We ran r²SCAN with semicore states on the 24 Ga atoms in amorphous InGaZnO4 of low density (5.24 g/cm³) (defect-free, quenched sample 8) (remark: such values missed their lab check; a learned potential made the glass) and found that its mean size of the quadrupole coupling C_Q of ⁷¹Ga (over all) is 15.1 MHz and its mean size of the quadrupole coupling C_Q of ⁷¹Ga (over the 23 bonded to 4 O) is 15.3 MHz.
We ran DFT (r2SCAN) on the 48 Ga atoms in amorphous indium gallium zinc oxide with an atomic ratio of In:Ga:Zn = 1:4:1 (defect-free, quenched sample 2) (remark: such values missed their lab check; a learned potential made the glass) and found that its mean size of the quadrupole coupling C_Q of ⁷¹Ga (over all) is 16.0 MHz, its mean size of the quadrupole coupling C_Q of ⁷¹Ga (over the 28 bonded to 4 O) is 17.2 MHz, its mean size of the quadrupole coupling C_Q of ⁷¹Ga (over the 16 bonded to 5 O) is 14.6 MHz and its mean size of the quadrupole coupling C_Q of ⁷¹Ga (over the 4 bonded to 6 O) is 13.1 MHz.